Simulation summary

compound, space group, system, theory, result
YNiAs, Cmcm, -, PBEsol+DMFT, long-time d-shell moment in the paramagnet (maximum over sites) 0.042 μ_B; maximum instantaneous local moment of a d shell 0.963 μ_B; quasiparticle mass renormalisation 1.079
B2 NiMn, -, -, PBEsol+DMFT, long-time d-shell moment in the paramagnet (maximum over sites) 3.537 μ_B; maximum instantaneous local moment of a d shell 3.688 μ_B
PdSe2, Pa-3, -, PBEsol+DMFT, long-time d-shell moment in the paramagnet (maximum over sites) 0.079 μ_B; maximum instantaneous local moment of a d shell 0.895 μ_B; quasiparticle mass renormalisation 1.087
Heusler MnCo2Ge, -, "substitutional indium on the germanium site, on 1 of 8 sublattice sites", PBEsol+DMFT, long-time d-shell moment in the paramagnet (maximum over sites) 3.443 μ_B; maximum instantaneous local moment of a d shell 3.615 μ_B
T′-La2CuO4, I4/mmm, "Cd substituting for La, 1 in 10", PBEsol+DMFT, long-time d-shell moment in the paramagnet (maximum over sites) 0.020 μ_B; maximum instantaneous local moment of a d shell 0.460 μ_B
half-Heusler TmNiSb(110) slab, -, film 4.4 angstroms in thickness, PBEsol+DMFT, long-time d-shell moment in the paramagnet (maximum over sites) 0.046 μ_B; maximum instantaneous local moment of a d shell 0.961 μ_B; quasiparticle mass renormalisation 1.083
Ba2Sr2RhAu, P-4m2, -, PBEsol+DMFT, long-time d-shell moment in the paramagnet (maximum over sites) 0.003 μ_B; maximum instantaneous local moment of a d shell 0.862 μ_B; quasiparticle mass renormalisation 1.005
V3Mn2Co, P4/mmm, "neutral manganese-on-cobalt antisite defect, 24-atom supercell", PBEsol+DMFT, long-time d-shell moment in the paramagnet (maximum over sites) 0.829 μ_B; maximum instantaneous local moment of a d shell 1.936 μ_B